r2SCAN gives a Mn interstitial (Mn_i) in cubic BAs (ground-state configuration along the migration path) (remark: not checked against measurements) a minimum eigenvalue of the elastic dipole tensor P(q = +1), electron chemical potential at the VBM (positive for a defect that expands the host) of 10.3 eV, a middle eigenvalue of the elastic dipole tensor, charge state +1, EF at the valence band maximum (positive for lattice expansion) of 12.1 eV and a maximum principal elastic dipole, charge +1, EF − E_VBM = 0 (positive for expansion) of 12.1 eV.
DD-r2SCAN predicts that the S-Li pair (S_O–Li_Ga) in monoclinic Ga2O3 (global-minimum configuration found for each charge state) (remark: not checked against measurements) has a lowest principal value of the force dipole tensor at defect charge q = 0 (positive when it dilates the crystal) of 0.6 eV, an intermediate eigenvalue of the elastic dipole tensor in charge state 0 (positive for lattice expansion) of 11.8 eV and an elastic dipole tensor, max. principal value (q = 0, > 0 for expansion) of 14.3 eV.
r2SCAN predicts that In on Hf's site next to interstitial Cu in monoclinic HfO2 (P21/c) (in its lowest form at each charge) (remark: not checked against measurements) has a lowest principal value of the force dipole tensor at defect charge q = 0 (positive when it dilates the crystal) of 7.8 eV, an intermediate eigenvalue of the elastic dipole tensor in charge state 0 (positive for lattice expansion) of 9.6 eV and an elastic dipole tensor, max. principal value (q = 0, > 0 for expansion) of 14.6 eV.
r2SCAN predicts that a Pb-for-Al substitution (Pb_Al) in α-Al2O3 (R-3c) (global-minimum configuration found for each charge state) (remark: the supercell may bias an open shell's anisotropy; not checked against measurements) has a lowest principal value of the force dipole tensor at defect charge q = 0 (positive when it dilates the crystal) of 18.5 eV, an intermediate eigenvalue of the elastic dipole tensor in charge state 0 (positive for lattice expansion) of 28.7 eV and an elastic dipole tensor, max. principal value (q = 0, > 0 for expansion) of 28.7 eV.
HSE06 gives La on Sc's site next to a vacancy of Sc in cubic Sc2O3 (Ia-3) (in the lowest form on its migration path) (remark: a rival form or path lies close; not checked against measurements) a minimum eigenvalue of the elastic dipole tensor P(q = -3), electron chemical potential at the VBM (positive for a defect that expands the host) of 20.1 eV, a middle eigenvalue of the elastic dipole tensor, charge state -3, EF at the valence band maximum (positive for lattice expansion) of 31.0 eV and a maximum principal elastic dipole, charge -3, EF − E_VBM = 0 (positive for expansion) of 32.7 eV.
HSE06 gives Os on Ga's site in zinc-blende GaAs (F-43m) (in its lowest form at each charge) (remark: the spin is unsure) a minimum eigenvalue of the elastic dipole tensor P(q = -1), electron chemical potential at the VBM (positive for a defect that expands the host) of -4.5 eV, a middle eigenvalue of the elastic dipole tensor, charge state -1, EF at the valence band maximum (positive for lattice expansion) of 1.2 eV and a maximum principal elastic dipole, charge -1, EF − E_VBM = 0 (positive for expansion) of 1.2 eV.
HSE06 gives the vacancy-Al pair (v_O–Al_Y) in cubic Y2O3 (Ia-3) (global-minimum configuration found for each charge state) (remark: not checked against measurements) a minimum eigenvalue of the elastic dipole tensor P(q = +2), electron chemical potential at the VBM (positive for a defect that expands the host) of -17.9 eV, a middle eigenvalue of the elastic dipole tensor, charge state +2, EF at the valence band maximum (positive for lattice expansion) of -8.0 eV and a maximum principal elastic dipole, charge +2, EF − E_VBM = 0 (positive for expansion) of -7.4 eV.
HSE06 gives the Ti-Be pair (Ti_Si–Be_Si) in 4H-SiC (global-minimum configuration found for each charge state) (remark: the spin is unsure; not checked against measurements) a lowest principal value of the force dipole tensor at defect charge q = 0 (positive when it dilates the crystal) of 1.6 eV, an intermediate eigenvalue of the elastic dipole tensor in charge state 0 (positive for lattice expansion) of 6.2 eV and an elastic dipole tensor, max. principal value (q = 0, > 0 for expansion) of 10.0 eV.
HSE06 gives the F-La pair (F_i–La_Ca) in cubic CaF2 (global-minimum configuration found for each charge state) (remark: the supercell may bias an open shell's anisotropy; not checked against measurements) a minimum eigenvalue of the elastic dipole tensor P(q = +1), electron chemical potential at the VBM (positive for a defect that expands the host) of 6.7 eV, a middle eigenvalue of the elastic dipole tensor, charge state +1, EF at the valence band maximum (positive for lattice expansion) of 9.6 eV and a maximum principal elastic dipole, charge +1, EF − E_VBM = 0 (positive for expansion) of 10.0 eV.
HSE06 gives the Nb-Cl pair (Nb_Zr–Cl_O) in monoclinic ZrO2 (global-minimum configuration found for each charge state) (remark: the supercell may bias an open shell's anisotropy; not checked against measurements) a minimum eigenvalue of the elastic dipole tensor P(q = +1), electron chemical potential at the VBM (positive for a defect that expands the host) of -3.6 eV, a middle eigenvalue of the elastic dipole tensor, charge state +1, EF at the valence band maximum (positive for lattice expansion) of 2.1 eV and a maximum principal elastic dipole, charge +1, EF − E_VBM = 0 (positive for expansion) of 18.2 eV.
DD-r2SCAN predicts that Fe on Si's site in zinc-blende SiGe (F-43m) (an ordered alloy, in its lowest form at each charge) (remark: not checked against measurements) has a minimum eigenvalue of the elastic dipole tensor P(q = -2), electron chemical potential at the VBM (positive for a defect that expands the host) of 1.5 eV, a middle eigenvalue of the elastic dipole tensor, charge state -2, EF at the valence band maximum (positive for lattice expansion) of 1.5 eV and a maximum principal elastic dipole, charge -2, EF − E_VBM = 0 (positive for expansion) of 3.3 eV.
DD-r2SCAN gives F on O's site next to F on O's site in wurtzite BeO (P63mc) (in its lowest form at each charge) (remark: the pair may not be bound; not checked against measurements) a minimum eigenvalue of the elastic dipole tensor P(q = +2), electron chemical potential at the VBM (positive for a defect that expands the host) of 3.0 eV, a middle eigenvalue of the elastic dipole tensor, charge state +2, EF at the valence band maximum (positive for lattice expansion) of 3.4 eV and a maximum principal elastic dipole, charge +2, EF − E_VBM = 0 (positive for expansion) of 15.6 eV.